Simulation summary

When PdRb2H2 (I4/mmm) is calculated with GW (G0W0@r²SCAN), the calculated direct gap Eg,dir is 2.167 eV.
We ran N12 on neutral H_{i} in ZrPbTl2S4 (C2/c) (32-atom cell, from the pure elements) (remark: doubtful: it includes the strain energy of another functional's geometry) and found that its E_f is 1.49 eV.
We ran r2SCAN on the (001) surface plane of Hf2Y2N3 (C2/m) (5.5 Å film) and found that its surface energy γ is 1.87 J m⁻².
We ran PBEsol on Pb_{Mg} in Cu2MgCa2 (P-3m1) (1 in 6) and found that its density of states N(E) averaged over approximately EF ± 0.4 eV is 0.660 states/eV per atom.
When Pb_{Ga} (next to 1 N) in AlGa7N5As3 (P3m1) (1 in 14) is calculated with r2SCAN, the cell length a is 7.088 Å, the cell length c is 5.733 Å, the ⟨dNN⟩ at the dopant site is 2.215 Å and the lattice volume change on a per-atom basis is 3.423 %.
When Zn3HgMgTe5 (R3m) is calculated with r2SCAN, the cell length a is 4.434 Å and the cell length c is 54.51 Å.
Experiment gives Fe0.5Co0.5 (alloy) an ordered moment of 2.9 μB (for Fe, neutron diffraction). When CoFe (P4mm) is calculated with v2-sregTM, the density of states N(E) averaged over approximately EF ± 0.4 eV is 0.625 states/eV per atom, the spin polarization around the Fermi energy is -53.40 % and the maximum spin magnetic moment on a single atom is 2.805 μ_B.
When the (001) surface plane of TaHf2Ge6 (C222) (13.8 Å film) is calculated with r2SCAN, the density of states N(E) averaged over approximately EF ± 0.2 eV is 0.453 states/eV per atom.